Crystal; Space group; System; Functional; Remark; Result
α-cristobalite SiO2(101) surface with 4.9 single silanol groups per nm²; -; "band of the O-H stretch of weakly hydrogen-bonded OH bonded to Si (the lower in wavenumber of 2 such; one mode per cell) at the reacting site after the step O-SiMe3* + MoO2Cl2 → O-MoO2Cl* + SiMe3Cl (earlier: SiMe3(NMe2) binds at O-H and loses NMe2 as HNMe2), 1.6 nm² cell"; PBEsol; "such values missed their lab check in r2SCAN+rVV10; the product may have lower forms"; harmonic wavenumber 3618 cm-1
pristine Ru(0001); -; "band of the rock of CH3 bonded to three Ru (the lower in wavenumber of 2 such; one mode per cell) at the reacting site after the step InMe3 → InMe2* + Me*, 1.0 nm² cell"; rev-vdW-DF2; "such values missed their lab check in r2SCAN+rVV10; the product may have lower forms"; harmonic wavenumber 420 cm-1
corundum (alumina); -; C dopant on an Al site paired with a Ga dopant on an Al site (C_Al–Ga_Al), charge +2, C1 symmetry, local vibrational mode: the 2nd highest of 3; r2SCAN; "its lab check passed, but had no case like this; a nearby empty level may soften the modes too much"; "harmonic wavenumber 1383 cm-1; harmonic wavenumber (¹³C in place of ¹²C at the defect's C) 1343 cm-1"
pristine Mo(110); -; "band of the twist of CH2 bonded to C and Ru (mixed with the rock of CH2 bonded to C and Ru; the higher in wavenumber of 2 such; one mode per cell) at the reacting site after the step Ru(dmbd)(CO)3 → Ru(dmbd)(CO)2* + CO* (dmbd = 2,3-dimethylbutadiene), 1.1 nm² cell"; rev-vdW-DF2; "such values missed their lab check in r2SCAN+rVV10; the product may have lower forms"; harmonic wavenumber 775 cm-1
(0001) surface of β-Si3N4 bearing 6.0 NH2 and 6.0 NH per square nanometer; -; "band of the Hf-N stretch of NH bonded to Hf and N (mixed with the rock of NH2 bonded to Hf and Si; one mode per cell) at the reacting site after the step N-HfCl3* + N2H4 → N-HfCl2(NHNH2)* + HCl (earlier: HfCl4 binds at N-H and loses Cl as HCl), 1.5 nm² cell"; rev-vdW-DF2; "such values missed their lab check in r2SCAN+rVV10; the product may have lower forms; less sure, as it couples to atoms that were held"; harmonic wavenumber 457 cm-1
diamond-cubic Ge; Fd-3m; Al on Ge's site next to interstitial O, at the measured lattice, charge -1, Cs symmetry, local vibrational mode: the 2nd highest of 4; HSE06; -; harmonic wavenumber (64-site cell, one k-point) 531 cm-1
H-terminated Si(100)-(2×1) (one H per dimer atom); -; "band of the C-C stretch of CH3 bonded to C (mixed with the N-C stretch of CH2 bonded to C and N; Si-N stretch of N bonded to two C and Si; the lower in wavenumber of 2 such; one mode per cell) at the reacting site after the step Si-H* + Hf(NEtMe)4 → Si-NEtMe* + HfH(NEtMe)3, 1.2 nm² cell"; PBEsol; the product may have lower forms; harmonic wavenumber 901 cm-1
aminated monoclinic HfO2(001), with 3.8 bridging NH2 and 3.8 bridging OH per nm²; -; band of the symmetric N-H stretch of weakly hydrogen-bonded NH2 bonded to two Hf (2 modes per cell) at the reacting site after the step N-H* + HfCl4 → N-HfCl3* + HCl, 1.1 nm² cell; r²SCAN+rVV10; "such values missed their lab check in r2SCAN+rVV10; the product may have lower forms"; "harmonic wavenumber (intensity-weighted mean) 3447 cm-1; harmonic wavenumber with D in place of H 2495 cm-1"